scheelite-type strontium molybdate
functional: r²SCAN+rVV10
density: 4.77 g/cm³
energy above competing phases: -247 meV/atom
cohesive energy: 6.03 eV/atom
lab value: density 4.662 g/cm³ (298 K)

Al4GaCuSe8 in P-42m, No. 111
functional: r²SCAN
density: 4.34 g/cm³
energy above competing phases: 9 meV/atom
cohesive energy: 3.83 eV/atom

manganese(II) bromide in P-3m1, No. 164
functional: r²SCAN+U+rVV10
density: 4.42 g/cm³
energy above competing phases: -279 meV/atom
lab value: density 4.385 g/cm³ (CdI2 type, 298 K, pycnometry in toluene)

Sn2Tl2S5 in C2/c, No. 15
functional: r²SCAN+rVV10
density: 5.73 g/cm³
energy above competing phases: 10 meV/atom
cohesive energy: 3.51 eV/atom
lab value: density 5.73 g/cm³ (monoclinic, calculated from X-ray cell)

perovskite gadolinium indate
functional: r²SCAN
density: 8.05 g/cm³
energy above competing phases: 26 meV/atom
cohesive energy: 5.75 eV/atom

Zr2NbC2 in C2/m
functional: r²SCAN
density: 6.69 g/cm³
energy above competing phases: 81 meV/atom
cohesive energy: 7.36 eV/atom
states at Fermi level: 0.47 per eV per atom

Tl2Ti2O5 in C2/m
functional: r²SCAN+rVV10
density: 6.78 g/cm³
energy above competing phases: 42 meV/atom
cohesive energy: 5.69 eV/atom

Ga4C3 in R-3m, No. 166
functional: r²SCAN
density: 6.06 g/cm³
energy above competing phases: 461 meV/atom
cohesive energy: 4.42 eV/atom

Hf2Fe2Ca3SiO12 in I4_1/acd, No. 142
functional: r²SCAN+U
density: 5.38 g/cm³
energy above competing phases: -9 meV/atom

Sr4NaGe3 in I4/mcm, No. 140
functional: r²SCAN
density: 3.84 g/cm³
energy above competing phases: 28 meV/atom
cohesive energy: 3.06 eV/atom
states at Fermi level: 0.73 per eV per atom

MgAu3 in P63/mmc
functional: r²SCAN
density: 14.76 g/cm³
energy above competing phases: 6 meV/atom
cohesive energy: 3.40 eV/atom
states at Fermi level: 0.26 per eV per atom

TmNiSi2 in Cmcm
functional: r²SCAN
density: 7.54 g/cm³
energy above competing phases: -27 meV/atom
states at Fermi level: 0.32 per eV per atom

Rh2Mo in Pnma, No. 62
functional: r²SCAN
density: 11.76 g/cm³
energy above competing phases: -18 meV/atom
cohesive energy: 5.76 eV/atom
states at Fermi level: 0.62 per eV per atom

MnY4S7 in Cm, No. 8
functional: r²SCAN
density: 3.99 g/cm³
energy above competing phases: 34 meV/atom
cohesive energy: 5.53 eV/atom
lab value: MnY4S7 (monoclinic, Y5S7 type, C2/m): density 4 g/cm³ (X-ray density)

tungsten sulfoselenide in P-3m1, No. 164
functional: r²SCAN+rVV10
density: 8.32 g/cm³
energy above competing phases: 18 meV/atom
cohesive energy: 5.47 eV/atom

Al2BeS4 in I-4, No. 82
functional: r²SCAN
density: 2.37 g/cm³
energy above competing phases: 8 meV/atom
cohesive energy: 4.50 eV/atom

Au3Ag4 in Immm, No. 71
functional: revTPSS
density: 14.49 g/cm³
states at Fermi level: 0.25 per eV per atom

SnCdCs2Te4 in I-42m, No. 121
functional: r²SCAN+rVV10
density: 5.39 g/cm³
energy above competing phases: -26 meV/atom
cohesive energy: 2.87 eV/atom

Si2BP in P222_1, No. 17
functional: r²SCAN
density: 2.62 g/cm³
energy above competing phases: 183 meV/atom
cohesive energy: 4.79 eV/atom

InAuPr in P-62m, No. 189
functional: r²SCAN
density: 10.13 g/cm³
energy above competing phases: -61 meV/atom
states at Fermi level: 0.48 per eV per atom

Zn6Rh in Cmmm, No. 65
functional: vdW-DF-cx
density: 8.01 g/cm³
energy above competing phases: 52 meV/atom
states at Fermi level: 0.35 per eV per atom

Sc2GaS in Cmcm
functional: r²SCAN+rVV10
density: 4.29 g/cm³
energy above competing phases: -22 meV/atom
cohesive energy: 5.08 eV/atom
states at Fermi level: 0.42 per eV per atom

lutetium carbodiimide in R-3c, No. 167
functional: r²SCAN
density: 4.67 g/cm³
energy above competing phases: -158 meV/atom
cohesive energy: 6.39 eV/atom

cesium zirconate in Cmcm, No. 63
functional: r²SCAN
density: 5.15 g/cm³
energy above competing phases: -70 meV/atom
cohesive energy: 5.26 eV/atom
lab value: density 5.2 g/cm³ (orthorhombic, theoretical (X-ray) density)